formula  space group  system  theory  remark  result
the reaction Rh(C2H4)2(Cp)* → Rh(cyclo[CCHCHCHCH])(C2H4)2* + H* on Rh(211) precovered with 7.9 NH per nm²  -  1.78 nm² cell  harmonic transition-state theory on optB88-vdW//rev-vdW-DF2  the same calculation in rev-vdW-DF2 missed its lab check on clean surfaces' barriers; may be too fast, as any rise to the separated fragments isn't counted  lg(k_fwd/s⁻¹) at 200 °C 2.4; lg(k_fwd/s⁻¹) at 300 °C 4.1; lg(k_fwd/s⁻¹) at 400 °C 5.3; log10 of the reactive sticking coefficient at 300 °C, neglecting site blocking by the layer -5.0
clean hexagonal La₂O₃(0001)  -  Hf atom (bonded to 4 Cl, and to O of the surface) of intact adsorbed HfCl4, surface coverage 0.83 nm⁻²  r²SCAN on r²SCAN+rVV10 geometries  a little less sure, as it converged slowly  Bader atomic charge q(Hf) in the core-hole final state, hole charge counted 2.43 e; Bader electrons gained by the adsorbate upon core-hole creation (overestimates the charge transfer) 0.32
non-crystalline Ga-Zn oxide of metal composition Ga:Zn = 1:2  -  Zn atom (bonded to 5 O; 3.97 Å from the defect) at an O vacancy (charge 0; the missing O was bonded to 3 Ga; nearest metals Ga at 1.4 Å, Ga at 1.7 Å, Ga at 2.4 Å, Zn at 3.4 Å and Zn at 3.7 Å)  r2SCAN  such values missed their lab check; a learned potential made the glass; includes a lasting rearrangement of the glass  ⁶⁷Zn C_Q 29.0 MHz; quadrupolar asymmetry 0.45
wurtzite AlN  P63mc  Co on Al's site, net spin 4 μB at charge 0 and 3 μB at charge -1  HSE06  such energies were too low in their lab check  vertical optical emission energy, conduction band to defect, charge 0 before capture 2.83 eV; vertical photoionization energy for electron emission from charge state -1 4.15 eV; vertical emission energy for radiative hole capture at charge state -1 1.44 eV; vertical absorption energy for exciting a valence band electron to the defect at charge 0 2.76 eV
reconstructed a-Al₂O₃ surface with F  -  one impact of a neutral 15 eV Ar atom, normal incidence at 0 K, aimed 0.1 Å off the highest Al, the path missing an F 1.3 Å above the top by 0.84 Å and a top-level Al by 0.10 Å, z measured downward from the host's highest atom, negative above it  r²SCAN molecular dynamics  one trajectory, not a mean; a learned potential made the glass  kinetic energy of the substrate at t = 267.2 fs 4.86 eV
orthorhombic AlCu₃  Pmmn  unsupported nanowire of diameter 0.49 nm with its axis along [001], made, a shorter than b, 7 atoms per repeat, as Al₂Cu₅, 300 K, current along the wire  PBEsol on rescaled r²SCAN geometries  not checked against measurements; partly reconstructed from the ideal cut; run without spin, though it may be magnetic  ballistic conductance 3.01 G₀; conductance per unit cross-section in the ballistic limit 1.24 ×10¹⁵ S/m²; ballistic conductance per unit area relative to bulk 1.30; σ/σ_bulk in the constant relaxation time approximation with τ = τ_bulk 0.810
non-crystalline In-Zn oxide of metal composition In:Zn = 5:1  -  O atom (bonded to 4 In; 3.97 Å from the defect) at interstitial H (charge -1; as H on metal; nearest metals In at 1.8 Å, In at 1.9 Å, Zn at 2.2 Å, Zn at 3.5 Å and In at 3.5 Å)  HSE06 on r²SCAN geometries  such values missed their lab check; a learned potential made the glass; usually not the lowest form at this charge  ¹⁷O C_Q -2.69 MHz
Ru_Co at the Si-terminated CoSi₂(111)/Si-terminated 3C-SiC(111) coincidence interface  -  most open Co site, solute density 1/1.10 nm⁻², coincidence cell 9:13, twist 13.9°, ε(SiC) = 1.5%, 1.5%  r2SCAN  not checked against measurements; an idealized interface, with no sites tried inside the SiC  bulk-to-segregation-site energy difference for the solute, substitutional in bulk CoSi₂ as reference (negative = exothermic segregation) -0.78 eV
β-Si₃N₄(0001) with surface densities of 6.0 nm⁻² for OH and 6.0 nm⁻² for NH  -  ordered monolayer of the silanetriol C6H3F5O3Si (O-H* + R-Si(OH)3 → O-Si(OH)2R* + H2O, R = pentafluorophenyl), 4 molecules/nm², 2 per cell  rev-vdW-DF2  the silanes aren't cross-linked  average number of molecule–surface bonds 1 per molecule; mean Si_ads–O_surf bond length 1.64 Å
zinc-blende Si₀.₅Ge₀.₅  F-43m  O–vacancy defect pair (Oᵢ–V_Si), ordered compound, not a random alloy, M_tot(q = -1) = 1 μB, M_tot(q = -2) = 0 μB  HISS  the same atoms are lower as another defect; this method missed its lab check  (-2/-1) thermodynamic transition level above the valence band edge 1.10 eV; (-2/-1) thermodynamic transition level below the conduction band edge 0.25 eV
hexagonal MoTe₂  -  Co interstitial (Coᵢ)  G₀W₀@r²SCAN + r²SCAN+rVV10 relaxation energies  a lower state may be missing; less sure for a partly filled d or f shell; not converged with the cell's size; not checked against measurements  (-1/0) thermodynamic transition level above the valence band edge 0.70 eV
3C-SiC(001)-2×1 with the rest of the surface covered by H  -  reaction NH2* → NH* + H* (decomposition of an adsorbed fragment; the group's H moves to a surface Si atom that is bonded to its site) at the two atoms of one dimer (Si-NH2 and bare Si), lateral cell area of 1.52 nm²  r²SCAN+rVV10  the reference surface relaxed to a lower form  transition-state interatomic distance of the H–Si bond made in the reaction 1.70 Å; TS bond length of the N–H bond that is cleaved 1.55 Å; lower bound on the imaginary frequency of the transition state 1339 cm^-1